First-principles data

compound; space group; theory; result
yttrium nickel rhodium germanide (Y2NiRh3Ge4); P-4m2; DFT-r2SCAN; "spin-spiral stabilization energy relative to the most stable collinear configuration 0.0 meV per magnetic atom; deviation from collinearity of the nearest mutually rotated spins in the spin spiral 0.00 °; spin rotation per unit length along the spiral propagation direction 0 ° per nm"
Ba6Hf3TaMoReO18; Pm; DFT-r2SCAN; "spin-spiral stabilization energy relative to the most stable collinear configuration 7.6 meV per magnetic atom; spin rotation per unit length along the spiral propagation direction 193 ° per nm; pitch length of the magnetic spiral 19 angstrom; deviation from collinearity of the nearest mutually rotated spins in the spin spiral 68 °"